DFT results

crystal & case & theory & remark & ²H QCC (C_Q) [MHz] & quadrupole asymmetry parameter η \\
\hline
amorphous oxide with a metal composition of In:Ga:Zn = 2:3:1 & H atom (neighbours Ga at 1.62 Å (which has 3 O), In at 2.16 Å (5 O); nearest O at 2.69 and 2.78 Å) at an O vacancy holding two H (charge +2; as one H on metal and a hydroxyl; the missing O was bonded to 1 In, 2 Ga and 1 Zn; nearest metals Ga at 1.8 Å, Ga at 2.3 Å, In at 2.4 Å, Zn at 2.8 Å and Ga at 3.4 Å) & LAK on r2SCAN geometries & such values missed their lab check, which had only other elements; a learned potential made the glass & 0.064 & 0.38 \\
amorphous GaZnO_x (Ga/Zn = 1/2) & H atom (of a hydroxyl; nearest O at 0.980 and 2.31 Å; its O has Ga at 1.91 Å (which has 4 O), Zn at 2.06 Å (4 O), Zn at 2.15 Å (4 O)) at interstitial H (charge -1; as a hydroxyl; nearest metals Ga at 2.4 Å, Zn at 2.4 Å, Zn at 2.5 Å, Zn at 2.6 Å and Zn at 2.7 Å) & r2SCAN & such values missed their lab check, which had only other elements; a learned potential made the glass; metals trap two of the electrons, and in HSE06 such forms are almost never as stable as charge +1 & 0.255 & 0.06 \\